DFT results

With PBEsol, we obtain for TiVC [I41md, No. 109] an enthalpy of formation of -0.57 eV atom⁻¹.
Calculations on MgCdZnSe3 [P1, No. 1] with MACE-MPA-0 (machine-learned potential) yield an enthalpy of formation of -0.86 eV atom⁻¹.
Calculations on Ga6Se5S [P3m1, No. 156] with LDA yield an enthalpy of formation of -0.57 eV atom⁻¹.
Calculations on TiTaGe [P4/nmm] with mBEEF yield an enthalpy of formation of -0.42 eV atom⁻¹.